Calculated properties

Rh2NiMo (Pmmn)
functional: r2SCAN meta-GGA
Fermi-level density of states: 0.71 per eV per atom

Co2P3O10 (C2/c)
functional: HSE06 hybrid DFT
theoretical band gap E_g: 0.17 eV

CdAl4O7 (C2/c)
functional: r2SCAN meta-GGA
splitting of the top two valence bands: 0.30 eV

BiLa4SbTe2 (P2/m)
functional: r²SCAN+rVV10
unscreened Drude plasma frequency ħω_p: 3.76 eV
minimum principal-axis bare plasma energy ħω_p,min: 3.68 eV
lowest plasmon energy: 1.20 eV
above-plasmon transparency window width: 0.23 eV
solar absorptance α_s (opaque): 62 %
T_vis of a 10 nm film: 49 %